GLLB-SC predicts that Bi4S4ICl3 (space group Pm, No. 6) has a hole mass (harmonic mean over directions) of 0.861 m_e.
DFT (PBE) gives marcasite-type ruthenium diantimonide (space group Pnnm, No. 58) a calculated gap between filled and empty levels of 0.000 eV.